Calculated properties

MgNbFe2 [Fm-3m] was studied in HSE06 hybrid DFT, where its total magnetic moment per atom equals 1.26 Bohr magnetons per atom.
Within SevenNet-0 (machine-learned potential), Ca₂AlGaN₂ [P4mm] (remark: without LO-TO splitting) is found to have a highest Γ-point phonon frequency of 638 cm⁻¹.
Si₄CGe₃ [P3m1] was studied in optB88-vdW, where its density of states within about 0.2 eV of the Fermi energy equals 0.124 states/eV per atom.
TaMo₃SSe₇ [Pm] was studied in DFT-LDA, where its density of states within about 0.4 eV of the Fermi energy equals 0.319 states/eV per atom.